We ran r2SCAN meta-GGA on an O atom (bonded to 3 In and 1 Ga; 3.56 Å from the defect) at interstitial H (charge -1; as a hydroxyl; nearest metals Ga at 2.4 Å, In at 2.5 Å, Zn at 2.6 Å, In at 2.7 Å and Zn at 2.7 Å) in amorphous phase of InGaZnO4 (270 K/ps quench) (remark: such values missed their lab check; a learned potential made the glass; it may ionize in a larger cell; metals trap two of the electrons, and in HSE06 such forms are almost never as stable as charge +1; includes a lasting rearrangement of the glass) and found that its ¹⁷O quadrupole coupling constant (C_Q) is -2.91 MHz and its asymmetry parameter of the nuclear quadrupole interaction is 0.32.